DFT results

formula  system  functional  remark  C_Q(¹⁷O) [MHz]
low-density non-crystalline InGaZnO4 (mass density 4.75 g/cm³)  O atom (bonded to 2 Ga; to 1 In and 2 Ga without the defect; 2.48 Å from the defect) at an O vacancy (charge +2; the missing O was bonded to 1 In and 1 Ga; nearest metals In at 2.4 Å, Ga at 2.5 Å, In at 3.0 Å, Ga at 3.3 Å and Zn at 3.3 Å)  LAK on r2SCAN geometries  such values missed their lab check; a learned potential made the glass; includes a lasting rearrangement of the glass  -5.37